crystal	symmetry	case	method	remark	near-Fermi-level density of states (DOS, window half-width ≈ 0.2 eV) [states/eV per atom]
Ru3Ir	Imm2	(100) surface, 8.1 Å film	LDA	-	1.522
(11$\bar{2}$0) rhombohedral RuNiCu$_{2}$ surface	R3m	6.4 Å film	r2SCAN	doubtful: the cells may be in different spin or electronic states, so their differences needn't come from the stated change	0.769
(100) orthorhombic Ag$_{4}$Cu surface	Cmcm	4.0 Å film	LDA	doubtful	0.414
(100) orthorhombic TiRhSi surface	Pnma	12.4 Å film	r2SCAN+SOC	-	0.676